| formula | space group | system | theory | result |
|---|---|---|---|---|
| Sc6As3SeS2 | C2/m | - | DFT (r2SCAN) | density of states within about 0.4 eV of the Fermi level 0.389 states/eV per atom |
| GeOsSc | P-62m, no. 189 | Si_Ge (next to 6 Os and 3 Sc), 1 of 9 replaced | hybrid DFT (HSE06) | density of states within about 0.4 eV of the Fermi level 0.144 states/eV per atom |
| HfRh4SiZn2 | P4/mmm, no. 123 | Ge_Si, 1 of 4 replaced | OFR2 | density of states within about 0.4 eV of the Fermi level 0.253 states/eV per atom |
| BiHfZr | I4mm, no. 107 | neutral V_Bi, 27-atom simulation cell | rev-vdW-DF2 | density of states within about 0.4 eV of the Fermi level 0.856 states/eV per atom |
| bixbyite-type vanadium sesquioxide | - | Co_V (site 1 of 2), 1 of 16 replaced | r2SCAN+rVV10 | density of states within about 0.4 eV of the Fermi level 0.416 states/eV per atom; spin polarisation near the Fermi level 99.52 %; net spin moment of the cell 32 μB; largest spin moment on one atom 2.612 μB |
| Ge3Sr5 | I4/mcm, no. 140 | Si_Ge (8-fold site), 1 of 12 replaced | hybrid DFT (HSE06) | density of states within about 0.4 eV of the Fermi level 0.343 states/eV per atom |
| Ag6InAl | P4/mmm | Pb substituting for Ag (next to 8 Ag, 2 Al and 2 In), 1 in 24 | DFT (r2SCAN) | density of states within about 0.4 eV of the Fermi level 0.276 states/eV per atom |
| AsSe (arsenic monoselenide) | Fm-3m, no. 225 | - | optB88-vdW | density of states within about 0.4 eV of the Fermi level 0.615 states/eV per atom |